We ran ωB97M-V//ωB97X-D3(BJ) on the gas-phase EI fragmentation pathway PS2 + e⁻ → PS + S⁺ + 2e⁻ (remark: not checked against measurements) and found that its thermochemical threshold energy at 0 K is 13.52 eV.

When the reaction In-O + H2O → In-OH + H-O of one molecule with one In-O bond in amorphous InGaZnO4 (at one 2.09 Å bond picked as typical, with the attacked In bonded to 5 O, and the leaving O to 1 Ga, 1 Zn and 1 In at angles of 102° and 137° to the bond) is calculated with rev-vdW-DF2 on r2SCAN+rVV10 geometries (remark: barely checked against measurements; a learned potential made the glass; other bonds change too; probably about 0.2 eV too low, to judge by coupled cluster on molecules; the search is unsure in glasses with a metal; the attacked bond doesn't fully break), the transition-state energy (relative to the free gas and the empty glass) is 1.34 eV.

When the gas-phase reaction Zr(nPr)(NMe2)3 → Zr(NMe2)3 + nPr is calculated with a collision-limit estimate on ωB97M-V//PBE0-D3(BJ) (remark: not checked against measurements), the log10 of an upper bound on the high-pressure rate constant in s⁻¹ (200 °C) is -12.6, the log10 of an upper bound on the high-pressure rate constant in s⁻¹ (300 °C) is -6.9 and the log10 of an upper bound on the high-pressure rate constant in s⁻¹ (400 °C) is -2.9.

When an O atom (neighbours Ga at 1.88 Å (which has 5 O), Ga at 1.91 Å (4 O), Ga at 1.94 Å (5 O); 2.38 Å from the defect) at interstitial H (charge 0; as unbonded H; nearest metals Ga at 2.6 Å, Ga at 2.9 Å, Ga at 2.9 Å, Ga at 2.9 Å and Ga at 3.0 Å) in amorphous Ga2O3 (a-Ga2O3) is calculated with LAK on r2SCAN geometries (remark: a learned potential made the glass; the structure isn't a minimum in HSE06; this form is never the stable one in HSE06), the isotropic ¹⁷O hyperfine coupling is -28.6 MHz, the principal ¹⁷O hyperfine value (smallest in size) is -17.8 MHz, the principal ¹⁷O hyperfine value (middle in size) is -18.0 MHz and the principal ¹⁷O hyperfine value (largest in size) is -49.8 MHz.